Calculated properties

ZrNiRu2B (space group P4/mmm) by r²SCAN -> magnitude of the Ni quadrupole coupling constant 7.10 MHz, highest Ni NQR frequency 3.55 MHz, electric field gradient V_zz at Ru 8.86 ×10²¹ V/m², asymmetry parameter of the electric field gradient at Ru 0.73, magnitude of the Ru quadrupole coupling constant 98.6 MHz, highest Ru NQR frequency 27.3 MHz
orthorhombic BaPd2Ge (space group Pmmn, orthorhombic) by r²SCAN -> magnitude of the Pd quadrupole coupling constant 205 MHz, highest Pd NQR frequency 61.3 MHz, electric field gradient V_zz at Ge 5.38 ×10²¹ V/m², asymmetry parameter of the electric field gradient at Ge 0.26, magnitude of the Ge quadrupole coupling constant 25.5 MHz, highest Ge NQR frequency 4.23 MHz
trigonal La2Au6In (space group P-3m1, trigonal) by r²SCAN -> magnitude of the In quadrupole coupling constant 77.6 MHz, highest In NQR frequency 12.9 MHz
tetragonal Zr2TiGa (space group P4/mmm, tetragonal) by r²SCAN -> magnitude of the Ti quadrupole coupling constant 0.290 MHz, highest Ti NQR frequency 0.062 MHz, electric field gradient V_zz at Ga -1.17 ×10²¹ V/m², asymmetry parameter of the electric field gradient at Ga 0.00, magnitude of the Ga quadrupole coupling constant 4.82 MHz, highest Ga NQR frequency 2.41 MHz